## elemental tantalum (space group Im-3m, No. 229), randomly distributed W_Ta substitutional defects, concentration of 12.0 per 100 host sites
r²SCAN on PBEsol geometries results
approximate relative contribution of tantalum to the PDOS at EF: 92 %
approximate relative contribution of tungsten to the PDOS at EF: 8 %

## copper dialuminide (space group I4/mcm, No. 140), randomly distributed Ru_Cu substitutional defects, Cu-site fraction 19%, overall site fraction 6.2/100
r²SCAN on PBEsol geometries results
approximate relative contribution of copper to the PDOS at EF: 36 %
approximate relative contribution of aluminum to the PDOS at EF: 37 %
approximate relative contribution of ruthenium to the PDOS at EF: 28 %